We ran rev-vdW-DF2 on H<sub>2</sub> adsorbed on Ir(111) precovered with hexafluoroacetylacetonate at 2.5 per nm² (1.61 nm² cell, hfac: hexafluoroacetylacetonate) (remark: an adsorbed state may be short-lived; only a state on top of the layer, and a chemisorbed one may have been missed; it may split as it lands) and found that its H-H bond length within the adsorbate is 0.75 Å.